DFT results

We ran r²SCAN on the C-Te pair (C(i)–Te(Si)) in diamond cubic silicon (Fd-3m) (total magnetic moment 1 μB for q = +1 and 0 μB for q = 0) and found that its mass-weighted displacement ΔQ between charge states +1 and 0 is 1.01 amu^½ Å and its largest shift in atomic position between the relaxed +1 and 0 charge states is 0.10 Å.